[PBEsol] Mg5Se4Te (space group Imm2): formation energy = -1.13 eV per atom
[PET-MAD-S 1.6 (machine-learned potential)] tetragonal HfZrNbN3 (space group I4mm, tetragonal): formation energy = -1.70 eV per atom
[PET-OMAD-S (machine-learned potential)] orthorhombic SnSi5 (space group Imm2, orthorhombic): formation energy = 0.07 eV per atom
[LDA] tetragonal RuIrGa2 (space group P4/mmm, tetragonal): formation energy = -0.41 eV per atom
[PBE+U] orthorhombic EuPbSiO4 (space group P2_12_12_1, orthorhombic): formation energy = -2.85 eV per atom
[r2SCAN] cubic Na2S: formation energy = -1.29 eV per atom [experiment: formation enthalpy -372 kJ/mol (cubic, 298 K)]
[LDA] hexagonal Lu2ScAlO6 (space group P-6m2, hexagonal): formation energy = -3.88 eV per atom
[PBEsol] rhombohedral CaPbPt3O8 (space group R3m, rhombohedral) (remark: doubtful: it includes the strain energy of another functional's geometry): formation energy = -1.13 eV per atom